Simulation summary

## CrB-type ThIr
r2SCAN results
bulk modulus B<sub>0</sub>: 140 GPa

## Y<sub>3</sub>Sc<sub>2</sub>GaN<sub>6</sub> [No. 156]
PET-OMAD-S (machine-learned potential) results
bulk modulus B<sub>0</sub>: 180 GPa

## CoPt<sub>2</sub>NiSi<sub>4</sub> [No. 6]
PET-OMat-S (machine-learned potential) results
bulk modulus B<sub>0</sub>: 177 GPa

## Nb<sub>2</sub>CrSi<sub>6</sub> [No. 21]
PET-OMat-S (machine-learned potential) results
bulk modulus B<sub>0</sub>: 177 GPa

## Yb3SnO [Pm-3m]
PBE results
bulk modulus B<sub>0</sub>: 61 GPa

## orthorhombic SiS<sub>2</sub> [No. 72]
PBE+D3(BJ) results
bulk modulus B<sub>0</sub>: 17 GPa

## ordered InTe$_{0.25}$Se$_{0.25}$S$_{0.5}$ [P3m1, trigonal]
PBE+D3(BJ) results
bulk modulus B<sub>0</sub>: 27 GPa

## anatase TiO<sub>2</sub> [No. 141]
GFN1-xTB (tight binding) results
bulk modulus B<sub>0</sub>: 126 GPa
experiment: bulk modulus 183 GPa (anatase)

## AuMn [Pm-3m], on the lattice of VMn
SevenNet-l3i5 (machine-learned potential) results
bulk modulus B<sub>0</sub>: 622 GPa

## Ta<sub>4</sub>C<sub>3</sub>Si [No. 194]
PET-MAD-S 1.6 (machine-learned potential) results
bulk modulus B<sub>0</sub>: 218 GPa

## Hf8Al2C3N3 [P3m1]
PET-OMat-S (machine-learned potential) results
bulk modulus B<sub>0</sub>: 178 GPa

## Ga2Al3As5 [R3m]
SevenNet-0 (machine-learned potential) results
bulk modulus B<sub>0</sub>: 64 GPa